RPBE//rev-vdW-DF2 run on the reaction CH2CH* + O* → CH2C* + OH* on Ru(10-11) finished: energy barrier measured from the isolated adsorbed reactants = 1.16 eV
RPBE//rev-vdW-DF2 run on the reaction CHC* + O* → C2* + OH* on Mo(111) finished: energy barrier measured from the isolated adsorbed reactants = 0.80 eV